Simulation summary

selenium dioxide (SeO2) (Aea2); rev-vdW-DF2; theoretical smallest valence-to-conduction band gap at the same k-point 1.828 eV
Pb2Sn2S3Te (Cm); r2SCAN0 (remark: doubtful); theoretical smallest valence-to-conduction band gap at the same k-point 0.887 eV